Calculated properties

Crystal	Space group	Case	Functional	Result
titanium disulfide	-	tantalum dopant on a titanium site in a sheet, 25% Ta	r2SCAN	density of states within about 0.4 eV of the Fermi energy 0.410 states/eV per atom
AsP3	R3m	neutral P vacancy (site 3 of 3), 64-atom cell	rVV10	density of states within about 0.4 eV of the Fermi energy 0.162 states/eV per atom
Y9Al3S2O	P-3m1, #164	-	HSE06	density of states within about 0.4 eV of the Fermi energy 0.527 states/eV per atom
CaMg2Co9	R-3m, #166	neutral magnesium on the cobalt site (site 2 of 3), 36-atom cell	optPBE-vdW	density of states within about 0.4 eV of the Fermi energy 1.186 states/eV per atom; spin polarisation in the vicinity of the Fermi level -60.67 %; total magnetization of the cell 35.71 Bohr magnetons; maximum site-projected spin moment 1.559 Bohr magnetons
Ta4CoP	I422, #97	tellurium dopant on a phosphorus site, 1 in 4	r2SCAN	density of states within about 0.4 eV of the Fermi energy 0.566 states/eV per atom
La2InGa	P4/mmm, #123	copper dopant on a gallium site, 1 in 8	r2SCAN	density of states within about 0.4 eV of the Fermi energy 0.644 states/eV per atom
Pd5AuAl6	P2/m, #10	silver dopant on a palladium site (site 2 of 3), 1 in 20	PBEsol	density of states within about 0.4 eV of the Fermi energy 0.278 states/eV per atom
Sc3GaN	Pm-3m, #221	neutral gallium on the nitrogen site, 35-atom cell	r2SCAN	density of states within about 0.4 eV of the Fermi energy 0.379 states/eV per atom